decomposition of surface-bound CH3CNHCH to surface-bound CH3CNHC and hydrogen adatom on Ru(10-15) / harmonic transition-state theory on optB88-vdW//rev-vdW-DF2 (remark: the same calculation in rev-vdW-DF2 missed its lab check on barriers) / log10 of the forward rate constant in s⁻¹ at 200 °C 8.9 / log10 of the forward rate constant in s⁻¹ at 300 °C 9.7 / log10 of the forward rate constant in s⁻¹ at 400 °C 10.2 / common logarithm of the rate constant of the back reaction in s⁻¹ per site, at 300 °C and unit coverages 2.6